Calculated properties

* SnO2 (P42/mnm) with Ta on 4.17% of the Sn sites (1.1×10²¹ cm⁻³), periodic array of neutral dopants, at the undoped r2SCAN lattice, no spin-orbit coupling: HSE06 on r2SCAN geometries (remark: not checked against measurements) shift of the valence band maximum on doping, referenced to the host atomic cores -0.041 eV, unfolded spectral weight of the valence band maximum 99 %, VBM weight on Ta 0.0 %, doping-induced conduction band edge shift (aligned at the host cores) -0.029 eV, band-unfolding weight of the CBM state 97 %, Ta contribution to the conduction band minimum 1.0 %
* Cl-covered Ge(001)-2×1, neutral B atom on Ge's site, in-plane supercell area 1.28 nm²: r2SCAN+rVV10 average length of the bonds to the host lattice formed by boron in the topmost atomic plane 2.16 angstrom, average B–host bond length for B in the second atomic layer 2.12 angstrom, mean length of the B atom's bonds to the host (in the third atomic layer (between the dimer rows)) 2.17 Å, mean length of the B atom's bonds to the host (in the third atomic layer (under a dimer row)) 2.12 Å, mean length of the B atom's bonds to the host (in the fourth atomic layer (between the dimer rows)) 2.16 Å, mean length of the B atom's bonds to the host (in the fourth atomic layer (under a dimer row)) 2.12 Å
* gas-phase dissociative ionization e⁻ + ZnMe(SiH3) → ZnMe⁺ + SiH3 + 2 e⁻: B2GP-PLYP-D3(BJ)//ωB97X-D3(BJ) (remark: not checked against measurements) thermochemical threshold Eth(0 K) 10.16 eV
* neutral Rh atom interacting with a neutral Cs atom in vacuum, lowest electronic state found, head-on collision, vs. center-of-mass energy: scalar-relativistic Hartree-Fock (remark: not checked against measurements) closest-approach distance at 3000 eV 0.522 angstrom